Calculated properties

BLYP gives tetragonal Co1 Ir1 Sc4 [P4/mmm, no. 123] a net magnetization of 0.10 μB/atom.
HSE06 gives monoclinic Co2 O4 Yb1 [P2/m, no. 10] (remark: 4f moments left out) a net magnetization of 0.00 μB/atom.
HSE06 predicts that cubic Co1 N1 [Fm-3m, no. 225] has a net magnetization of 0.01 μB/atom.
PBEsol+SOC gives tetragonal Mn1 Pt2 Ti1 [P4/mmm, no. 123] (on the lattice of ZrMnPt2) (remark: doubtful) a net magnetization of 0.71 μB/atom.
HSE06 predicts that cubic Co3 W1 [Pm-3n, no. 223] (spins ferromagnetic) has a net magnetization of 0.72 μB/atom.
PBEsol predicts that orthorhombic Ni1 Pt7 Sn1 [Imm2, no. 44] has a net magnetization of 0.05 μB/atom.
HSE06 gives Ba2YFe3O8 [P4/mmm] a net magnetization of 1.07 μB/atom.
LDA gives trigonal S4 Se2 V3 [P3m1, no. 156] a net magnetization of 0.26 μB/atom.
HSE06 predicts that double perovskite LiLa$_{2}$RuO$_{6}$ (+2.4% biaxial strain in the (001) plane) has a net magnetization of 0.30 μB/atom.
r²SCAN-L predicts that orthorhombic O4 V1 W1 [Pmc2$_{1}$, no. 26] has a net magnetization of 0.34 μB/atom.
PBEsol predicts that hexagonal Gd2O3 [P-3m1] (+1.6% biaxial strain in the (11-20) plane, other dimensions held) has a net magnetization of 2.80 μB/atom.
HSE06 gives BiNi2GaO6 [R3] a net magnetization of 0.20 μB/atom.
r²SCAN+D3(BJ) gives V2Sn3S6Se4 [P3m1] a net magnetization of 0.14 μB/atom.
PBEsol gives cubic Fe1 In1 Sc3 [Pm-3m, no. 221] (on the lattice of La3FeIn) a net magnetization of 0.00 μB/atom.
HSE06 gives UCu2P2 [P-3m1] a net magnetization of 0.40 μB/atom.
r2SCAN gives α-MnSO$_{4}$ (-2.4% biaxial strain in the (001) plane) a net magnetization of 0.83 μB/atom.
PBEsol gives monoclinic Ga9 Mn3 Y1 [C2/m, no. 12] (remark: doubtful: the run may have ended in a false, metastable or unconverged electronic or spin state) a net magnetization of 0.35 μB/atom.
WC predicts that tetragonal Ir2 Mn1 Mo1 [P4/mmm, no. 123] has a net magnetization of 0.27 μB/atom.
HSE06 gives monoclinic Mn1 Se4 Si1 [C2/m, no. 12] (+0.5% biaxial strain in the (100) plane) a net magnetization of 0.50 μB/atom.
LDA gives FeGa2S4 [P-3m1] (spins ferromagnetic) a net magnetization of 0.53 μB/atom.
HSE06 predicts that monoclinic Li1 Lu2 O6 Os1 [P2$_{1}$/c, no. 14] (on the lattice of LiLa2OsO6) has a net magnetization of 0.30 μB/atom.
PBEsol+SOC predicts that NiPt2Cu3 [Pmmm] has a net magnetization of 0.15 μB/atom.
PBEsol gives orthorhombic Co1 Fe1 [Cmme, no. 67] (+2.25% shear strain between [010] and [100]) a net magnetization of 2.09 μB/atom. Measurements on unstrained Co1 Fe1 (CsCl type (B2), Pm-3m) find a saturation moment per atom of 2.35 μB (atomically ordered).
r2SCAN gives trigonal Co1 Cu2 Ni3 [P3m1, no. 156] a net magnetization of 0.61 μB/atom.
PBEsol gives Fe3Ir [P4/mmm] a net magnetization of 2.19 μB/atom.
r2SCAN predicts that tetragonal Co1 Ru4 V5 [P4/mmm, no. 123] (-2.25% biaxial strain in the (001) plane, other dimensions held) has a net magnetization of 0.50 μB/atom.
HSEsol predicts that LuFeNSe [P4/mmm] (remark: not the ground state) has a net magnetization of 0.97 μB/atom.
PBEsol+SOC gives rhombohedral Fe6 In1 Si1 [R-3m, no. 166] (spins ferromagnetic) a net magnetization of 1.41 μB/atom.
HSE06 predicts that tetragonal Fe1 Ir1 Ni6 [P4/mmm, no. 123] has a net magnetization of 1.23 μB/atom.
rev-vdW-DF2 gives monoclinic F2 Mn1 S6 [C2/m, no. 12] (spins ferromagnetic) a net magnetization of 0.56 μB/atom.
PBEsol gives rhombohedral Mn2 O6 Ti1 Zn1 [R3, no. 146] (-1.5% biaxial strain in the (0001) plane) a net magnetization of 0.20 μB/atom.
r2SCAN gives matlockite-type GdOCl (+1.5% uniaxial strain along [001]) a net magnetization of 2.33 μB/atom.